Relaxed structures from a DFT study of interstitial Ti at the 90° Shockley partial in Ge (Fd-3m)

They can include metastable forms and reference structures, such as a clean host or a free molecule. Learned potentials proposed many of the starting structures, and made any amorphous part.

The defect in the dipole's cell (Ge576Ti, charge +2, net moment 2 μB), relaxed in r2SCAN:
577
Lattice="19.6782 -19.7375 0.0104 21.9969 19.7375 -0.0297 0 0 16.0607" pbc="T T T"
Ge 20.504 -16.855 0.015
Ge 22.786 -16.019 0.013
Ge 15.736 -13.561 0.012
Ge 22.692 -13.562 0.01
Ge 18.054 -12.736 0.013
Ge 24.971 -12.698 0.007
Ge 11.008 -10.292 0.015
Ge 18.018 -10.269 0.01
Ge 24.941 -10.256 0.004
Ge 20.34 -9.451 0.008
Ge 20.368 -6.989 0.009
Ge 27.263 -7.001 -0.006
Ge 15.73 -6.159 0.002
Ge 22.692 -6.164 0.004
Ge 29.566 -6.194 0.023
Ge 8.613 -6.143 0.009
Ge 15.83 -3.69 0.004
Ge 22.789 -3.703 0.002
Ge 29.619 -3.75 0.01
Ge 3.831 -2.877 0.02
Ge 18.202 -2.878 0.003
Ge 18.519 -0.426 0.01
Ge 1.13 0.416 0.03
Ge 20.852 0.42 -0.01
Ge 35.529 2.825 0.001
Ge 7.671 2.914 -0.005
Ge 21.15 2.871 0.001
Ge 14.358 3.017 0.016
Ge 30.621 3.594 0.034
Ge 23.496 3.705 -0.001
Ge 37.831 3.711 -0.005
Ge 16.66 3.76 0.003
Ge 30.652 6.097 0.012
Ge 16.725 6.195 0.005
Ge 23.61 6.166 -0.002
Ge 33 6.941 -0.012
Ge 19.028 7.004 -0.002
Ge 25.95 6.978 0.001
Ge 25.984 9.446 -0.002
Ge 12.162 9.452 -0.015
Ge 19.053 9.451 -0.001
Ge 14.462 10.245 0.02
Ge 21.355 10.28 -0.008
Ge 28.317 10.261 0.008
Ge 14.447 12.676 0.045
Ge 21.321 12.737 -0.011
Ge 28.291 12.74 -0.005
Ge 16.73 13.506 -0.017
Ge 23.624 13.565 -0.012
Ge 23.526 16.024 -0.015
Ge 18.902 16.838 -0.018
Ge 31.922 -2.971 0.138
Ge 3.495 -0.414 0.081
Ge 7.949 0.447 0.072
Ge 13.924 0.64 0.275
Ge 32.487 -0.633 0.671
Ge 11.604 0.645 1.304
Ge 34.794 -0.622 1.719
Ge 11.042 2.998 1.841
Ge 12.197 -6.082 1.943
Ge 12.232 -3.578 1.875
Ge 28.475 -2.831 1.948
Ge 24.333 0.413 1.935
Ge 8.713 7.059 1.937
Ge 17.049 -16.851 2.021
Ge 19.343 -16.013 2.023
Ge 19.233 -13.557 2.018
Ge 26.121 -13.531 1.999
Ge 14.507 -12.791 2.018
Ge 21.536 -12.733 2.015
Ge 14.501 -10.295 2.01
Ge 21.497 -10.277 2.012
Ge 28.372 -10.258 1.978
Ge 16.839 -9.463 2.019
Ge 30.683 -9.504 1.997
Ge 9.839 -9.434 2.025
Ge 23.8 -9.443 2.011
Ge 30.698 -7.084 2
Ge 16.871 -6.983 2.022
Ge 23.823 -6.992 2.012
Ge 9.844 -6.925 2.012
Ge 19.216 -6.17 2.018
Ge 26.135 -6.175 1.998
Ge 5.034 -3.689 2.034
Ge 19.322 -3.703 2.021
Ge 26.194 -3.722 2
Ge 35.233 -3.009 1.997
Ge 21.67 -2.872 2.009
Ge 7.356 -2.827 2.043
Ge 14.675 -2.816 1.988
Ge 21.962 -0.418 1.99
Ge 28.8 -0.381 1.953
Ge 17.489 0.423 2.039
Ge 39.373 0.423 1.983
Ge 4.263 2.884 2.014
Ge 17.718 2.879 2.015
Ge 24.656 2.865 1.993
Ge 34.179 3.541 1.996
Ge 20.039 3.705 2.01
Ge 27.049 3.651 1.988
Ge 6.507 3.764 1.98
Ge 13.271 3.892 1.998
Ge 27.129 6.133 1.997
Ge 34.161 6.062 1.991
Ge 20.147 6.162 2.006
Ge 13.302 6.297 2.008
Ge 29.491 6.926 2.036
Ge 15.612 7.025 2.013
Ge 22.466 6.995 2.004
Ge 29.508 9.43 2.014
Ge 15.621 9.451 2.018
Ge 22.502 9.456 2.003
Ge 17.91 10.275 2.007
Ge 24.823 10.281 2.002
Ge 17.877 12.718 2.001
Ge 24.798 12.747 2
Ge 20.162 13.555 1.998
Ge 27.118 13.58 2.002
Ge 20.06 16.004 1.985
Ge 22.337 16.848 1.99
Ge 22.02 19.31 2.001
Ge 32.982 -6.296 2.087
Ge 32.977 -3.878 2.118
Ge 15.176 -0.386 2.085
Ge 4.669 0.433 2.088
Ge 31.717 2.784 2.11
Ge 7.083 -0.357 2.196
Ge 31.106 0.378 2.393
Ge 11.74 -0.359 3.608
Ge 35.771 0.365 3.815
Ge 29.551 -3.857 3.87
Ge 11.129 -2.766 3.91
Ge 38.182 -0.435 3.932
Ge 27.651 0.4 3.945
Ge 9.886 3.847 3.862
Ge 9.87 6.27 3.92
Ge 20.513 -16.85 4.031
Ge 22.792 -16.011 4.031
Ge 15.728 -13.58 4.02
Ge 22.688 -13.56 4.023
Ge 18.048 -12.75 4.023
Ge 24.977 -12.732 4.016
Ge 11.007 -10.299 4.027
Ge 18.018 -10.284 4.021
Ge 24.931 -10.287 4.014
Ge 20.339 -9.462 4.019
Ge 27.227 -9.472 3.99
Ge 13.335 -9.427 4.009
Ge 20.368 -7.001 4.019
Ge 27.215 -7.042 4.013
Ge 13.349 -6.922 3.986
Ge 29.527 -6.307 3.986
Ge 22.687 -6.169 4.016
Ge 8.683 -6.055 4.03
Ge 15.711 -6.13 4.027
Ge 36.353 -3.781 4.018
Ge 22.788 -3.712 4.014
Ge 15.785 -3.649 4.035
Ge 8.669 -3.534 4.023
Ge 3.801 -2.888 4.031
Ge 18.179 -2.863 4.029
Ge 25.107 -2.875 4.007
Ge 3.476 -0.424 4.036
Ge 25.34 -0.42 3.984
Ge 1.15 0.426 4.01
Ge 20.868 0.418 4.033
Ge 28.163 2.829 4.039
Ge 35.491 2.834 3.976
Ge 14.294 2.905 3.982
Ge 21.163 2.872 4.014
Ge 7.619 3.013 4.014
Ge 16.606 3.708 4.019
Ge 23.511 3.702 4.002
Ge 37.815 3.689 3.988
Ge 16.702 6.161 4.02
Ge 23.622 6.169 4.005
Ge 33 6.929 4.01
Ge 19.01 6.98 4.012
Ge 25.966 6.983 4.001
Ge 12.16 7.055 4.015
Ge 19.043 9.431 4.01
Ge 12.166 9.476 4
Ge 26.003 9.463 4.003
Ge 14.479 10.224 4.039
Ge 21.344 10.269 4.011
Ge 28.341 10.297 4.012
Ge 14.472 12.644 4.044
Ge 21.312 12.726 4.007
Ge 28.339 12.793 4.005
Ge 16.737 13.516 4.023
Ge 23.612 13.554 4.005
Ge 23.505 16.01 3.998
Ge 18.917 16.851 3.993
Ge 31.837 -2.945 4.114
Ge 18.497 -0.411 4.086
Ge 14.034 0.444 4.064
Ge 30.608 3.586 4.146
Ge 30.645 6.09 4.079
Ge 8.048 0.625 4.3
Ge 31.237 -0.62 4.702
Ge 10.358 0.636 5.342
Ge 28.929 -0.628 5.745
Ge 34.904 -0.414 5.947
Ge 39.353 0.414 5.941
Ge 10.921 2.977 5.871
Ge 17.019 -16.861 6.032
Ge 19.322 -16.028 6.036
Ge 19.221 -13.568 6.034
Ge 26.114 -13.52 6.04
Ge 14.555 -12.739 6.027
Ge 21.526 -12.746 6.033
Ge 14.525 -10.261 6.014
Ge 21.485 -10.289 6.03
Ge 28.35 -10.278 6.002
Ge 30.678 -9.57 6.042
Ge 23.789 -9.466 6.022
Ge 9.838 -9.441 6.037
Ge 16.859 -9.447 6.026
Ge 16.886 -6.978 6.023
Ge 23.798 -7.019 6.025
Ge 9.843 -6.936 6.034
Ge 19.228 -6.168 6.025
Ge 26.105 -6.216 6.018
Ge 12.191 -6.09 6.01
Ge 26.167 -3.783 6.01
Ge 5.016 -3.711 6.027
Ge 19.335 -3.707 6.024
Ge 12.219 -3.588 5.985
Ge 28.466 -3.005 5.992
Ge 21.68 -2.872 6.022
Ge 35.269 -2.872 6.025
Ge 7.318 -2.823 6.02
Ge 21.977 -0.42 6.033
Ge 24.309 0.43 6.013
Ge 4.267 2.896 6.028
Ge 17.705 2.872 6.029
Ge 24.631 2.882 6.021
Ge 13.231 3.736 5.999
Ge 20.035 3.697 6.019
Ge 27.002 3.697 6.021
Ge 34.32 3.671 6.024
Ge 6.518 3.785 6.043
Ge 34.231 6.147 6.013
Ge 13.27 6.182 6.008
Ge 20.145 6.158 6.02
Ge 27.11 6.165 6.022
Ge 8.726 7.027 5.957
Ge 15.577 6.981 6.03
Ge 22.468 6.984 6.015
Ge 15.604 9.42 6.046
Ge 22.502 9.446 6.016
Ge 29.498 9.456 6.029
Ge 17.904 10.241 6.02
Ge 24.823 10.266 6.013
Ge 17.881 12.683 6.017
Ge 24.792 12.733 6.009
Ge 20.157 13.555 6.014
Ge 27.109 13.561 6.011
Ge 20.063 16.012 6.009
Ge 22.343 16.853 6.007
Ge 22.04 19.319 5.981
Ge 30.701 -7.157 6.075
Ge 33.051 -6.318 6.089
Ti 30.672 -4.623 6.08
Ge 33.076 -3.827 6.132
Ge 14.631 -2.815 6.068
Ge 6.802 -0.386 6.129
Ge 4.5 0.43 6.068
Ge 17.318 0.428 6.096
Ge 31.992 2.816 6.134
Ge 29.465 6.968 6.052
Ge 14.892 -0.348 6.204
Ge 32.619 0.401 6.424
Ge 10.227 -0.392 7.621
Ge 27.93 0.355 7.85
Ge 10.851 -2.804 7.916
Ge 36.047 0.394 7.933
Ge 9.888 3.835 7.912
Ge 20.502 -16.857 8.046
Ge 22.784 -16.022 8.044
Ge 15.736 -13.56 8.042
Ge 22.688 -13.566 8.041
Ge 18.054 -12.735 8.044
Ge 24.968 -12.705 8.039
Ge 11.008 -10.292 8.046
Ge 18.018 -10.269 8.04
Ge 24.929 -10.265 8.037
Ge 13.345 -9.453 8.024
Ge 20.34 -9.452 8.038
Ge 27.232 -9.46 8.02
Ge 13.376 -6.965 8.001
Ge 20.367 -6.99 8.038
Ge 27.226 -7.023 8.028
Ge 15.73 -6.159 8.033
Ge 22.691 -6.166 8.036
Ge 8.613 -6.143 8.039
Ge 36.342 -3.804 8.033
Ge 8.528 -3.668 8.028
Ge 15.831 -3.69 8.033
Ge 22.798 -3.705 8.028
Ge 18.202 -2.878 8.032
Ge 25.13 -2.868 8.018
Ge 18.518 -0.427 8.04
Ge 25.509 -0.426 7.955
Ge 38.348 -0.432 7.986
Ge 20.851 0.42 8.02
Ge 28.211 2.824 7.982
Ge 35.529 2.832 8.035
Ge 7.671 2.914 8.026
Ge 21.15 2.872 8.031
Ge 14.357 3.017 8.048
Ge 23.496 3.705 8.029
Ge 37.833 3.712 8.026
Ge 16.66 3.761 8.034
Ge 30.652 6.095 8.043
Ge 16.724 6.197 8.038
Ge 23.61 6.166 8.029
Ge 9.862 6.257 7.969
Ge 33.001 6.939 8.019
Ge 12.165 7.019 8.015
Ge 19.028 7.004 8.029
Ge 25.95 6.978 8.031
Ge 12.174 9.441 8.044
Ge 25.984 9.447 8.028
Ge 19.053 9.451 8.033
Ge 21.355 10.281 8.023
Ge 28.316 10.262 8.039
Ge 21.321 12.737 8.022
Ge 28.291 12.74 8.025
Ge 16.743 13.501 8.02
Ge 23.624 13.565 8.018
Ge 23.525 16.025 8.017
Ge 18.91 16.839 8.017
Ge 29.524 -6.232 8.126
Ge 3.831 -2.877 8.05
Ge 3.494 -0.414 8.112
Ge 1.129 0.415 8.062
Ge 7.949 0.447 8.102
Ge 30.623 3.591 8.067
Ge 14.47 10.243 8.055
Ge 14.46 12.676 8.121
Ge 29.551 -3.723 8.202
Ge 31.919 -2.972 8.221
Ge 13.923 0.64 8.305
Ge 32.486 -0.619 8.703
Ge 11.603 0.646 9.335
Ge 34.795 -0.623 9.756
Ge 12.232 -3.578 9.905
Ge 11.042 2.998 9.873
Ge 19.232 -13.558 10.049
Ge 26.119 -13.533 10.032
Ge 14.507 -12.791 10.049
Ge 21.535 -12.735 10.046
Ge 14.501 -10.295 10.041
Ge 21.494 -10.279 10.043
Ge 28.37 -10.261 10.022
Ge 30.683 -9.51 10.045
Ge 23.797 -9.447 10.047
Ge 23.818 -6.996 10.044
Ge 9.844 -6.925 10.042
Ge 19.216 -6.171 10.048
Ge 26.128 -6.18 10.046
Ge 12.198 -6.082 9.973
Ge 19.324 -3.704 10.049
Ge 26.19 -3.727 10.039
Ge 35.225 -3.011 10.044
Ge 21.674 -2.873 10.036
Ge 14.676 -2.817 10.017
Ge 21.962 -0.419 10.019
Ge 28.804 -0.4 9.994
Ge 24.332 0.412 9.969
Ge 39.372 0.423 10.018
Ge 4.262 2.884 10.045
Ge 17.718 2.879 10.046
Ge 24.656 2.865 10.022
Ge 34.18 3.541 10.031
Ge 27.05 3.649 10.018
Ge 20.038 3.705 10.04
Ge 6.507 3.763 10.011
Ge 13.271 3.891 10.03
Ge 27.13 6.132 10.025
Ge 34.162 6.061 10.023
Ge 20.147 6.162 10.037
Ge 13.302 6.296 10.048
Ge 15.611 7.028 10.046
Ge 22.465 6.995 10.034
Ge 8.713 7.056 9.972
Ge 29.508 9.429 10.044
Ge 22.502 9.457 10.034
Ge 17.91 10.276 10.041
Ge 24.822 10.282 10.032
Ge 17.879 12.719 10.046
Ge 24.797 12.748 10.03
Ge 20.163 13.555 10.032
Ge 27.117 13.581 10.032
Ge 20.059 16.004 10.026
Ge 22.336 16.848 10.023
Ge 22.019 19.309 10.033
Ge 17.048 -16.851 10.053
Ge 19.342 -16.014 10.055
Ge 16.84 -9.463 10.05
Ge 9.839 -9.435 10.055
Ge 30.7 -7.091 10.08
Ge 16.872 -6.983 10.052
Ge 32.98 -6.287 10.149
Ge 5.034 -3.688 10.064
Ge 7.356 -2.827 10.073
Ge 15.176 -0.386 10.116
Ge 4.669 0.433 10.118
Ge 17.489 0.423 10.069
Ge 31.721 2.775 10.141
Ge 29.491 6.924 10.067
Ge 15.62 9.455 10.063
Ge 32.967 -3.869 10.209
Ge 28.471 -2.85 10.176
Ge 7.083 -0.357 10.227
Ge 31.105 0.367 10.448
Ge 11.74 -0.359 11.639
Ge 11.13 -2.766 11.94
Ge 35.766 0.359 11.859
Ge 9.886 3.848 11.894
Ge 24.974 -12.734 12.049
Ge 24.931 -10.291 12.048
Ge 27.224 -9.475 12.034
Ge 13.335 -9.427 12.039
Ge 27.225 -7.048 12.047
Ge 13.35 -6.923 12.016
Ge 22.783 -3.712 12.046
Ge 25.1 -2.879 12.049
Ge 25.342 -0.423 12.015
Ge 38.179 -0.437 11.965
Ge 1.15 0.425 12.041
Ge 27.652 0.401 11.982
Ge 35.491 2.829 12.011
Ge 14.294 2.904 12.014
Ge 21.163 2.872 12.043
Ge 7.619 3.013 12.046
Ge 16.605 3.708 12.049
Ge 23.511 3.701 12.031
Ge 37.813 3.688 12.02
Ge 23.622 6.168 12.035
Ge 9.871 6.27 11.955
Ge 33 6.929 12.041
Ge 19.01 6.98 12.044
Ge 25.966 6.983 12.029
Ge 12.158 7.064 12.049
Ge 19.042 9.431 12.044
Ge 26.003 9.463 12.032
Ge 21.343 10.269 12.042
Ge 28.341 10.296 12.042
Ge 21.312 12.726 12.041
Ge 28.339 12.793 12.035
Ge 23.613 13.553 12.036
Ge 23.506 16.01 12.03
Ge 18.906 16.85 12.028
Ge 20.513 -16.851 12.062
Ge 22.791 -16.012 12.063
Ge 15.727 -13.581 12.051
Ge 22.687 -13.562 12.055
Ge 18.048 -12.75 12.054
Ge 11.007 -10.299 12.058
Ge 18.017 -10.284 12.052
Ge 20.339 -9.463 12.051
Ge 20.369 -7.001 12.05
Ge 29.532 -6.314 12.063
Ge 22.687 -6.168 12.051
Ge 8.683 -6.055 12.06
Ge 15.712 -6.13 12.057
Ge 29.581 -3.911 12.079
Ge 36.34 -3.772 12.077
Ge 15.786 -3.649 12.064
Ge 8.67 -3.534 12.053
Ge 3.802 -2.887 12.061
Ge 18.181 -2.863 12.057
Ge 3.476 -0.424 12.067
Ge 18.497 -0.411 12.116
Ge 14.034 0.443 12.095
Ge 20.869 0.418 12.063
Ge 28.163 2.829 12.068
Ge 30.646 6.086 12.108
Ge 16.701 6.161 12.052
Ge 12.156 9.483 12.062
Ge 14.468 10.237 12.075
Ge 14.461 12.657 12.117
Ge 16.726 13.524 12.058
Ge 31.802 -2.995 12.215
Ge 30.61 3.579 12.178
Ge 8.049 0.625 12.331
Ge 31.24 -0.643 12.75
Ge 10.358 0.636 13.373
Ge 28.92 -0.636 13.778
Ge 10.921 2.977 13.902
Ge 14.525 -10.261 14.044
Ge 28.382 -10.266 14.034
Ge 12.192 -6.09 14.04
Ge 12.22 -3.588 14.015
Ge 28.472 -3.012 14.039
Ge 7.318 -2.823 14.05
Ge 34.899 -0.448 13.981
Ge 24.309 0.429 14.042
Ge 39.352 0.413 13.972
Ge 13.231 3.738 14.03
Ge 20.036 3.697 14.049
Ge 27.001 3.7 14.049
Ge 34.232 6.147 14.044
Ge 13.268 6.183 14.039
Ge 20.145 6.158 14.05
Ge 27.109 6.167 14.05
Ge 8.729 7.04 13.988
Ge 22.468 6.983 14.045
Ge 22.502 9.445 14.046
Ge 24.823 10.265 14.043
Ge 17.878 12.686 14.047
Ge 24.793 12.732 14.04
Ge 20.155 13.556 14.044
Ge 27.11 13.561 14.041
Ge 20.062 16.013 14.039
Ge 22.343 16.853 14.038
Ge 22.04 19.319 14.012
Ge 17.019 -16.862 14.062
Ge 19.322 -16.028 14.067
Ge 19.222 -13.568 14.065
Ge 26.12 -13.515 14.07
Ge 14.554 -12.739 14.058
Ge 21.526 -12.745 14.064
Ge 21.486 -10.288 14.062
Ge 23.79 -9.462 14.054
Ge 30.68 -9.467 14.072
Ge 9.838 -9.441 14.067
Ge 16.858 -9.447 14.057
Ge 16.887 -6.978 14.053
Ge 23.807 -7.015 14.057
Ge 30.683 -7.046 14.088
Ge 9.844 -6.936 14.064
Ge 32.979 -6.268 14.12
Ge 19.228 -6.168 14.056
Ge 26.111 -6.207 14.051
Ge 26.173 -3.772 14.05
Ge 5.017 -3.711 14.058
Ge 19.332 -3.707 14.054
Ge 21.675 -2.871 14.053
Ge 35.175 -2.915 14.058
Ge 14.633 -2.816 14.098
Ge 21.977 -0.42 14.063
Ge 4.5 0.431 14.098
Ge 17.319 0.427 14.126
Ge 4.269 2.897 14.059
Ge 17.705 2.871 14.058
Ge 24.631 2.881 14.05
Ge 34.318 3.671 14.055
Ge 6.519 3.788 14.074
Ge 15.575 6.983 14.06
Ge 29.465 6.967 14.081
Ge 15.6 9.421 14.075
Ge 29.499 9.455 14.058
Ge 17.899 10.244 14.05
Ge 32.961 -3.847 14.167
Ge 6.803 -0.386 14.159
Ge 14.893 -0.348 14.234
Ge 31.994 2.809 14.166
Ge 32.622 0.398 14.456
Ge 10.227 -0.392 15.651
Ge 10.851 -2.804 15.946
Ge 27.931 0.368 15.864
Ge 9.888 3.836 15.942
Ge 27.242 -9.44 16.038
Ge 13.376 -6.965 16.031
Ge 36.332 -3.797 16.034
Ge 25.116 -2.869 16.044
Ge 25.51 -0.426 15.986
Ge 38.347 -0.434 16.015
Ge 36.045 0.388 15.953
Ge 28.207 2.832 16.011
Ge 9.864 6.258 15.996
Ge 12.162 7.03 16.041
Ge 13.345 -9.452 16.054
Ge 8.528 -3.668 16.058
